WS2, S primary knock-on atom (PKA), 2H stacking, CN = 3 (W), 150-atom cell, 0 K, cell parameters from r2SCAN+rVV10, launched in the [-0.18 -0.82 1 0.12] direction, 50° off the nearest bond, miss distance 0.8 Å from the W atom 3.9 Å in front, one MD trajectory, 11.9 eV PKA
functional: r2SCAN molecular dynamics
kinetic energy of the primary knock-on atom at 3.98 fs: 11.13 eV
kinetic energy of the primary knock-on atom at 5.36 fs: 10.52 eV
kinetic energy of the primary knock-on atom at 8.24 fs: 8.86 eV
kinetic energy of the primary knock-on atom at 13.16 fs: 5.99 eV
kinetic energy of the primary knock-on atom at 19.18 fs: 4.08 eV
kinetic energy of the primary knock-on atom at 26.4 fs: 2.86 eV